Formula	Space group	Functional	Mean density of states in a window of roughly ±0.2 eV centred on E$_{F}$ [states/eV per atom]
Cu$_{2}$Al$_{3}$	P$\bar{3}$m1, #164	DFT (LDA)	0.239